Computed values

A (001)-oriented surface of Ba2SrS3 (space group Immm) (13.2 Å thick) was studied in DFT-LDA, where its calculated minimum direct band gap equals 1.941 eV.
A nanosheet of Hf4ZrS8Te2 (space group C2/m) (number of layers: 1) was studied in vdW-DF2 (remark: doubtful: the gap is so narrow that the bands may be crossed or inverted), where its calculated minimum direct band gap equals 0.184 eV.
Ba3MgGe2 (space group Ibam) was studied in HSE12+SOC, where its calculated minimum direct band gap equals 0.660 eV.
Within HSE, ThNiPb (space group F-43m) is found to have a calculated minimum direct band gap of 0.688 eV and a mh* (harmonic average over directions) of 0.249 m_0.